Crystal & Space group & Functional & Remark & ΔE_mix vs. Fm-3m Al and Fm-3m In [meV per atom] \\
\hline
InAl & P4/mmm & PET-MAD-S 1.6 (machine-learned potential) & doubtful: the cell and its end members may not have kept one structure & 191.7 \\